1. PdAs2O6 (Pmna): HSE ion-clamped dielectric constant 3.23, refraction index 1.80, n_max − n_min 0.247, sub-gap reflectivity R 0.081, electronic dipole polarizability 13.7 Å³ per formula unit
2. CuCNH2S2 (P212121): HSE ion-clamped dielectric constant 4.62, refraction index 2.15, n_max − n_min 0.402, sub-gap reflectivity R 0.133, electronic dipole polarizability 12.2 Å³ per formula unit
3. InCuSrS3 (P21/m): HSE ion-clamped dielectric constant 5.93, refraction index 2.44, n_max − n_min 0.267, sub-gap reflectivity R 0.175, electronic dipole polarizability 19.4 Å³ per formula unit
4. rubidium hexachloroplumbate (Rb2PbCl6) (Fm-3m): HSE ion-clamped dielectric constant 3.06, refraction index 1.75, n_max − n_min 0.000, sub-gap reflectivity R 0.074, electronic dipole polarizability 25.3 Å³ per formula unit
5. MnSnF6 (R-3): HSE ion-clamped dielectric constant 2.13, refraction index 1.46, n_max − n_min 0.013, sub-gap reflectivity R 0.035, electronic dipole polarizability 7.55 Å³ per formula unit
6. TaLa3O7 (P-1): r²SCAN ion-clamped dielectric constant 4.42, phonon contribution to the static permittivity 30.3, refraction index 2.10, n_max − n_min 0.034, sub-gap reflectivity R 0.126, electronic dipole polarizability 21.3 Å³ per formula unit
7. Si3As4 (P-43m): r²SCAN ion-clamped dielectric constant 13.4, phonon contribution to the static permittivity 1.07, refraction index 3.66, n_max − n_min 0.000, sub-gap reflectivity R 0.326, electronic dipole polarizability 29.1 Å³ per formula unit
8. SnLa2O2S3 (Pnma): r²SCAN ion-clamped dielectric constant 5.73, phonon contribution to the static permittivity 11.9, refraction index 2.39, n_max − n_min 0.134, sub-gap reflectivity R 0.169, electronic dipole polarizability 24.3 Å³ per formula unit